When an O atom (bonded to 2 In and 1 Ga; 1.52 Å from the defect) at interstitial H (charge +1; as a hydroxyl; nearest metals Ga at 2.5 Å, In at 2.6 Å, In at 2.7 Å, In at 2.9 Å and Ga at 2.9 Å) in amorphous InGaZnO4 is calculated with r2SCAN meta-GGA (remark: such values missed their lab check; a learned potential made the glass; includes a lasting rearrangement of the glass), the ¹⁷O quadrupolar coupling constant C_Q is -2.66 MHz and the EFG asymmetry parameter η is 0.73.